crystal & case & theory & remark & mass-weighted atomic displacement between the relaxed 0 and -1 charge states [amu^½ Å] & maximum atomic displacement between charge states 0 and -1 [Å] \\
\hline
m-HfO2 & Ir_i center, total magnetic moment 1 μB for q = 0 and 0 μB for q = -1, metastable configuration at q = 0 & DD-r²SCAN & one charge is never the lowest (negative U) & 2.86 & 0.16 \\